Q: What does LAK on r2SCAN geometries give for an O atom (bonded to 1 Ga and 3 Zn at 1.95 to 2.02 Å) in a-InGaZnO4 (cooling rate 3 K/ps) (quenched structure 4, no defects) (remark: such values missed their lab check; a learned potential made the glass; the sign means little, as η is near 1)?
A: The quadrupole coupling C_Q of ¹⁷O is -2.09 MHz.